Simulation summary

MACE-MPA-0 (machine-learned potential) run on Pd₄Au₃Ag (C2/m), +1.5% biaxial strain parallel to (100) finished: volume = 16.8 Å³ per atom
PBEsol run on PbSi₅N₈ (R3̄m) (remark: doubtful) finished: static permittivity = 16.3